Simulation summary

* Ca5Y3Cu8O16 [P4/mmm]: r2SCAN, from the optical spectrum intraband plasma frequency 3.86 eV
* Tl₂VO₃ [Pnma, #62]: r2SCAN+U mass per unit volume 7.25 g cm⁻³, signed distance to the hull of all other phases (positive above) 40 meV per atom
* Sr3Bi2O [Pbam], (010) surface: r2SCAN+rVV10 work function 1.83 eV
* Ta₅Ru₃ [R-3m, #166]: DFT (r2SCAN) elastic shear modulus 114 GPa, E-modulus 299 GPa
* AlMoO₄ [C2/m, #12]: r2SCAN with independent particles and G0W0's gap, at long wavelengths zero-frequency birefringence at the independent-particle level 0.469, n(0) (IPA) 2.43
* RbCaI₃ [Pnma, #62], gap: G0W0: the Bethe-Salpeter equation (on r2SCAN's bands) lowest singlet exciton binding energy from the Bethe–Salpeter equation 0.709 eV, energy of the first non-dark singlet exciton relative to the lowest singlet 219 meV, ΔEST 65.9 meV
* Be₂B₃C₂N₇ [P1, #1]: hybrid DFT (HSE06) calculated band gap Eg 3.35 eV
* TiVTc₄ [P4/mmm, #123], (110) surface: DFT (PBEsol) work function 4.64 eV